DFT results

Formula  Case  Method  Remark  Result
amorphous SiO2 with 4.1 OH per nm²  reaction O-H* + SiHMe(OEt)2 → O-SiHMe(OEt)* + EtOH (first ligand exchange), 1.45 nm² cell  transition-state theory on ωB97M-V//r2SCAN+rVV10 with a CCSD(T) cluster correction  r2SCAN+rVV10 missed its lab check on barriers; one patch of a glass that a learned potential made  common logarithm of the rate constant in s⁻¹ for the adsorbed reactant to cross the barrier at 100 °C -4.5; common logarithm of the rate constant in s⁻¹ for the adsorbed reactant to cross the barrier at 200 °C -0.9; common logarithm of the rate constant in s⁻¹ for the adsorbed reactant to cross the barrier at 300 °C 1.5; common logarithm of the rate constant in s⁻¹ for the adsorbed reactant to cross the barrier at 400 °C 3.2
Si(100)-2×1 slab with one OH on every dimer atom on one side of the row and one H on every dimer atom on the other  reaction O-H* + AlCl3 → O-AlCl2* + HCl (first ligand exchange), 1.18 nm² cell  transition-state theory on HSE06-D3(BJ)//r2SCAN+rVV10 with a ωB97M-V cluster correction  r2SCAN+rVV10 missed its lab check on barriers  lg(k/s⁻¹) for passage over the barrier from the adsorbed state at 100 °C -0.1; lg(k/s⁻¹) for passage over the barrier from the adsorbed state at 200 °C 2.6; lg(k/s⁻¹) for passage over the barrier from the adsorbed state at 300 °C 4.3; lg(k/s⁻¹) for passage over the barrier from the adsorbed state at 400 °C 5.6
clean Si(001)-2×1, with one Ge atom in the nearest like top site that isn't bonded to the site  reaction SiH4(g) → SiH3* + H* (dissociative adsorption) at the two atoms of one dimer (bare Si and bare Si), 2.36 nm² cell  transition-state theory on rev-vdW-DF2//r2SCAN+rVV10  r2SCAN+rVV10 missed its lab check on barriers  common logarithm of the rate constant in s⁻¹ for the adsorbed reactant to cross the barrier at 800 °C 10.6; common logarithm of the rate constant in s⁻¹ for the adsorbed reactant to cross the barrier at 1000 °C 10.8